Compound, Functional, Remark, Result
"AlP–AlAs1−xPx (x = 0.625) heterointerface, pseudomorphic on AlP(001)", HSE06+SOC, -, CBO (AlAs0.375P0.625 relative to AlP) 0.031 eV; VBO (AlP relative to AlAs0.375P0.625) -0.328 eV; calculated band gap of AlP 2.250 eV; calculated band gap of AlAs0.375P0.625 1.952 eV
"Al0.5625Ga0.4375As0.6875P0.3125–Al0.0625Ga0.9375As0.4375P0.5625 heterointerface, pseudomorphic on GaAs(110)", HSE06+SOC, -, CBO (Al0.0625Ga0.9375As0.4375P0.5625 relative to Al0.5625Ga0.4375As0.6875P0.3125) -0.040 eV; VBO (Al0.5625Ga0.4375As0.6875P0.3125 relative to Al0.0625Ga0.9375As0.4375P0.5625) -0.202 eV; calculated band gap of Al0.5625Ga0.4375As0.6875P0.3125 1.966 eV; calculated band gap of Al0.0625Ga0.9375As0.4375P0.5625 1.725 eV
"InxGa1−xAs (x = 0.3125)–InxGa1−xP (x = 0.875) heterointerface, pseudomorphic on InP(001)", HSE06+SOC, -, CBO (In0.875Ga0.125P relative to In0.3125Ga0.6875As) 0.290 eV; VBO (In0.3125Ga0.6875As relative to In0.875Ga0.125P) 0.466 eV; calculated band gap of In0.3125Ga0.6875As 0.589 eV; calculated band gap of In0.875Ga0.125P 1.345 eV
"Zn0.375Mg0.625Se0.625Te0.375–ZnSe1−xTex (x = 0.875) heterointerface, pseudomorphic on ZnTe(001)", HSE06+SOC, -, CBO (ZnSe0.125Te0.875 relative to Zn0.375Mg0.625Se0.625Te0.375) 0.193 eV; VBO (Zn0.375Mg0.625Se0.625Te0.375 relative to ZnSe0.125Te0.875) -0.749 eV; calculated band gap of Zn0.375Mg0.625Se0.625Te0.375 2.391 eV; calculated band gap of ZnSe0.125Te0.875 1.835 eV
"InAs1−xSbx (x = 0.4375)–In0.625Al0.25Ga0.125Sb heterointerface, pseudomorphic on InAs0.5625Sb0.4375(001)", HSE06+SOC, a layer has next to no gap, CBO (In0.625Al0.25Ga0.125Sb relative to InAs0.5625Sb0.4375) 0.770 eV; VBO (InAs0.5625Sb0.4375 relative to In0.625Al0.25Ga0.125Sb) -0.223 eV; calculated band gap of InAs0.5625Sb0.4375 0.028 eV; calculated band gap of In0.625Al0.25Ga0.125Sb 0.575 eV
"Si–Si1−xGex (x = 0.78125) heterointerface, pseudomorphic on Si(001)", HSE06+SOC, -, CBO (Si0.21875Ge0.78125 relative to Si) 0.286 eV; VBO (Si relative to Si0.21875Ge0.78125) -0.820 eV; calculated band gap of Si 1.123 eV; calculated band gap of Si0.21875Ge0.78125 0.590 eV
"CdxMg1−xS (x = 0.1875)–Cd0.4375Mg0.5625S0.6875Se0.3125 heterointerface, pseudomorphic on InP(001)", HSE06+SOC, -, CBO (Cd0.4375Mg0.5625S0.6875Se0.3125 relative to Cd0.1875Mg0.8125S) -0.432 eV; VBO (Cd0.1875Mg0.8125S relative to Cd0.4375Mg0.5625S0.6875Se0.3125) -0.418 eV; calculated band gap of Cd0.1875Mg0.8125S 3.697 eV; calculated band gap of Cd0.4375Mg0.5625S0.6875Se0.3125 2.847 eV
"Al0.75Ga0.25As0.375P0.4375Sb0.1875–GaAs1−xPx (x = 0.375) heterointerface, pseudomorphic on GaAs(001)", HSE06+SOC, -, CBO (GaAs0.625P0.375 relative to Al0.75Ga0.25As0.375P0.4375Sb0.1875) 0.128 eV; VBO (Al0.75Ga0.25As0.375P0.4375Sb0.1875 relative to GaAs0.625P0.375) -0.153 eV; calculated band gap of Al0.75Ga0.25As0.375P0.4375Sb0.1875 1.630 eV; calculated band gap of GaAs0.625P0.375 1.605 eV
Al0.0625Ga0.9375As0.1875P0.625Sb0.1875/Ge0.875Sn0.125 on GaAs(110), HSE06+SOC, this method failed a lab check: barrier for electrons, CBO (Ge0.875Sn0.125 relative to Al0.0625Ga0.9375As0.1875P0.625Sb0.1875) -0.460 eV
"In0.625Al0.25Ga0.125P–In0.1875Al0.8125As0.4375P0.5625 heterointerface, pseudomorphic on GaAs(110)", HSE06+SOC, -, CBO (In0.1875Al0.8125As0.4375P0.5625 relative to In0.625Al0.25Ga0.125P) -0.190 eV; VBO (In0.625Al0.25Ga0.125P relative to In0.1875Al0.8125As0.4375P0.5625) 0.148 eV; calculated band gap of In0.625Al0.25Ga0.125P 2.092 eV; calculated band gap of In0.1875Al0.8125As0.4375P0.5625 2.051 eV
"Zn0.375Cd0.625S0.25Se0.75–Cd0.125Mg0.875S0.5Se0.5 heterointerface, pseudomorphic on InP(001)", HSE06+SOC, -, CBO (Cd0.125Mg0.875S0.5Se0.5 relative to Zn0.375Cd0.625S0.25Se0.75) 0.883 eV; VBO (Zn0.375Cd0.625S0.25Se0.75 relative to Cd0.125Mg0.875S0.5Se0.5) 0.781 eV; calculated band gap of Zn0.375Cd0.625S0.25Se0.75 1.765 eV; calculated band gap of Cd0.125Mg0.875S0.5Se0.5 3.429 eV
"KTaxNb1−xO3 (x = 0.5)–CaHfO3 heterointerface, pseudomorphic on LaGa0.25Sc0.75O3(001)", a dielectric-dependent hybrid+SOC, this method failed a lab check: barrier for electrons, CBO (CaHfO3 relative to KTa0.5Nb0.5O3) 3.011 eV